Calculated properties

We ran RPBE on the BeGeAs<sub>2</sub> (11-20) surface (R3m) (7.6 Å film) and found that its ionization energy is 4.88 eV.